Computed values

formula & space group & case & theory & result & experimental value \\
\hline
L12 MnNi$_{3}$ & Pm$\bar{3}$m, No. 221 & - & HSE06 & electronic density of states near the Fermi level (within about 0.4 eV) 0.300 states/eV per atom; DOS spin polarization near E$_{F}$ -29.45 %; largest on-site spin moment 3.840 μB & ordered moment = 3.18 μB (for Mn, ordered alloy, average Mn moment) \\
Mo₂PtRuSi₂ & Pmc2₁, orthorhombic & (1,1) superlattice & PBEsol & electronic density of states near the Fermi level (within about 0.4 eV) 0.738 states/eV per atom & - \\